First-principles data

compound; system; theory; remark; total spin population on the C atoms [electrons]; total spin population on the Si atoms [electrons]
4H-SiC; nearest-neighbor V_C–V_Si pair, 4H polytype, charge 0, spin 1, on the hexagonal site of Si and the quasi-cubic site of C, about Cs symmetry; r²SCAN on HSE06 geometries; the ground state is unsure; 1.90; 0.10